First-principles data

| Formula | Case | Theory | Remark | QTAIM charge of the reacting C atom at the transition state [e] | QTAIM charge of the reacting H atom at the transition state [e] |
|---|---|---|---|---|---|
| clean W(110) | reaction Mo(NMe2)4 → C8H23MoN4* + H* (by C-H scission; Mo(NMe2)4 = tetrakis(dimethylamido)molybdenum) at a full inhibitor layer of aniline (bound by aniline → C6H6N* + ½ H2; 2.7 per nm²), slab cell with a surface area of 1.48 nm² | r2SCAN+rVV10 | the inhibitors move aside, over an unknown barrier | 0.43 | -0.33 |